DFT results

Q: What does r2SCAN+rVV10 give for orthorhombic Sr2CdSbP (space group Cmc21)?
A: The formation energy per atom is -1.06 eV per atom.

Task: estimate the r2SCAN meta-GGA result for Sc5Si4 (space group Pnma).
Answer: formation energy per atom -0.82 eV per atom

Task: estimate the r2SCAN+U+rVV10 result for triclinic Ag2CuPuCl8 (space group P-1).
Answer: formation energy per atom -1.22 eV per atom

Q: What does r2SCAN meta-GGA give for orthorhombic Pd3BiP (space group Imma)?
A: The formation energy per atom is -0.34 eV per atom.

Q: What does r2SCAN meta-GGA give for Y2Au2Pb (space group P42/mnm)?
A: The formation energy per atom is -0.87 eV per atom.

Task: estimate the r2SCAN meta-GGA result for tetragonal Sr2NiPt3Ge4 (space group P-4m2).
Answer: formation energy per atom -0.76 eV per atom

Task: estimate the r2SCAN meta-GGA result for rhombohedral CaBi2O3(TeO3) (space group R3).
Answer: formation energy per atom -1.60 eV per atom

Task: estimate the r2SCAN+rVV10 result for orthorhombic K3WO(SH)S3 (space group Pmn21).
Answer: formation energy per atom -1.31 eV per atom

Q: What does r2SCAN+rVV10 give for monoclinic C14H11FN2O3 (space group Cc)?
A: The formation energy per atom is -0.19 eV per atom.

Q: What does r2SCAN+rVV10 give for monoclinic C6H10F6N2Si (space group P2/c)?
A: The formation energy per atom is -1.10 eV per atom.

Task: estimate the r2SCAN meta-GGA result for tetragonal ScTaNi4Al2 (space group P4/mmm).
Answer: formation energy per atom -0.57 eV per atom

Task: estimate the r2SCAN meta-GGA result for Hf5Ru4Cu (space group P4/mmm).
Answer: formation energy per atom -0.71 eV per atom